DFT results

Calculations on BaSeAsPO8 (space group Cm) with BLYP+D3 (remark: doubtful) yield a hole eff. mass (directional harmonic avg.) of 3.400 m_0.